Task: estimate the r2SCAN+rVV10 result for KYGa2I6 (R3).
Answer: nearest neighbours (Y–I) 3.01 Å, nearest neighbours (Ga–I) 3.16 Å and nearest neighbours (K–I) 3.43 Å

Q: What does r2SCAN+rVV10 give for Sn6AsTe3Se2 (C2/m, monoclinic)?
A: The nearest neighbours (Sn–As) is 2.90 Å, the nearest neighbours (Sn–Se) is 2.99 Å and the nearest neighbours (Sn–Te) is 3.09 Å.